ilmenite-type ZnSiO3 (R-3), uniaxial strain ε = +2.4% along [0001] | SOGGA | conduction-band effective mass 0.33 mₑ
YCo2Si2 (I4/mmm), at a pressure of 5 GPa | vdW-DF-C09 | mean atomic volume 14 Å3/atom
C36H30Te6 (P-1) | PBE0-1/3 | theoretical minimum direct energy gap 2.838 eV
BaPtIrGa2 (I-4m2) | LDA (remark: doubtful: it includes the strain energy of another functional's geometry) | E_f -0.6 eV per atom
Cs4Li3AgTi2Te8 (C2) | B3LYP | theoretical electronic band gap 2.5 eV
Sr3VN3 (Cmcm) | MACE-MPA-0 (machine-learned potential) (remark: without LO-TO splitting) | top zone-centre optical mode 699 cm-1
BaCu4As2 (R-3m), +1.6% biaxial strain in the (0001) plane, other dimensions held | HSE06 | D(E) averaged from about 0.2 eV below to about 0.2 eV above E_F 0.115 states/eV per atom
Cd2SnZn2Te5 (Cm), Cm order with 53% unlike pairs | WC (remark: doubtful: it includes the strain energy of another functional's geometry) | E_f -0.2 eV per atom
PuSn3 (Pm-3m) | HSE06 (remark: not the ground state) | magnetic moment 1.4 Bohr magnetons per atom
Au2Pb5 (R-3m) | MACE-MPA-0 (machine-learned potential) | K_0 42 GPa
TiSn2S3Se3 (R3), -1% uniaxial strain along [11-20] | PET-OMat-S+D3(BJ) (machine-learned potential) | elastic strain energy 0.595 meV atom⁻¹ | uniaxial stress (tension positive) -0.866 GPa
RuPd3Ir2Si3 (Cm) | TM (remark: doubtful: it includes the strain energy of another functional's geometry) | E_f -0.5 eV per atom
LaNiO6Br (P312) | HSE06 (remark: not the ground state; doubtful: two programs disagree under PBEsol) | isotropic shear modulus μ (Hill approximation) 56.98 GPa | Young's modulus (Voigt–Reuss–Hill average) 150.6 GPa | elastic constant C11 238.5 GPa | elastic constant C12 119.2 GPa | elastic constant C13 90.82 GPa | largest atomic spin magnetic moment 1.728 Bohr magnetons
CdHg3Zn3S7 (R3m) | PBEsol (remark: doubtful: the gap is so narrow that the bands may be inverted) | conduction-band effective mass 0.05 mₑ
okayamalite (Ca2B2SiO7), uniaxial strain ε = +1% along [100] | r2SCAN | elastic strain energy 0.739 meV atom⁻¹ | uniaxial stress (tension positive) 2.633 GPa
Co2Al2Pb (P-3m1) | r2SCAN | D(E) averaged from about 0.2 eV below to about 0.2 eV above E_F 0.684 states/eV per atom
BeHgZn8Se6Te4 (C2) | PET-OMat-S (machine-learned potential) (remark: without LO-TO splitting) | top zone-centre optical mode 436 cm-1
TaWB (P4/mbm) | PBEsol | lowest zone-centre optic mode frequency (negative when imaginary) 82.50 cm-1
SrPtCuGa2 (P4/nmm), biaxially strained by +1.5% in the (001) plane | AM05 | theoretical electronic band gap 0.0 eV
SnGe5Se5Te (P2/m), at a pressure of 3 GPa | SCAN+rVV10 | R(589 nm) 76.59 % | n(589 nm) 3.877 | k (589 nm) 6.517 | n(193 nm) 0.967 | k (193 nm) 1.339
C6H7NO3 (P21/m) | HSE06+D3(BJ) | theoretical minimum direct energy gap 4.552 eV
HfGeN2O (I4mm) | r2SCAN | harmonic average of the effective mass of holes over crystal directions 0.628 mₑ | isotropic shear modulus μ (Hill approximation) 36.55 GPa | Young's modulus (Voigt–Reuss–Hill average) 101.8 GPa | elastic constant C11 181.1 GPa | elastic constant C12 173.7 GPa
ZnSb2Te (R3m) | r²SCAN+D3(BJ) (remark: without LO-TO splitting) | top zone-centre optical mode 203 cm-1
ordered Zn0.5Hg0.5Te (P21/m) | rev-vdW-DF2 | isotropic shear modulus μ (Hill approximation) 10.18 GPa | Young's modulus (Voigt–Reuss–Hill average) 26.29 GPa | VRH Poisson's ratio 0.292